When AlB2-type ZrB2 (r2SCAN-relaxed structure) is calculated with LAK + Boltzmann transport with a constant relaxation time (remark: the same calculation in r2SCAN missed its lab check on Hall coefficients for a constant mean free path), the initial slope dρ_H/dB of the ordinary Hall resistivity for B ∥ a at 295 K (negative if electron-like) is -21.3 ×10⁻¹⁰ m³/C, the weak-field ordinary Hall constant at 295 K for a c-axis field (positive if hole-like) is -12.7 ×10⁻¹⁰ m³/C and the ordinary ⟨RH⟩ (295 K, B → 0, orientation average) is -18.4 ×10⁻¹⁰ m³/C.
We ran LAK + Boltzmann transport with a constant relaxation time on La3ZrSb5 (P6_3/mcm) (r2SCAN-relaxed structure) (remark: the same calculation in r2SCAN missed its lab check on Hall coefficients for a constant mean free path; without dispersion, so weakly bound layers or chains may lie too far apart; may not be converged; so anisotropic that a polycrystal's value can lie far from the mean) and found that its initial slope dρ_H/dB of the ordinary Hall resistivity for B ∥ a at 295 K (negative if electron-like) is 10.1 ×10⁻¹⁰ m³/C, its weak-field ordinary Hall constant at 295 K for a c-axis field (positive if hole-like) is -0.411 ×10⁻¹⁰ m³/C and its ordinary ⟨RH⟩ (295 K, B → 0, orientation average) is 6.57 ×10⁻¹⁰ m³/C.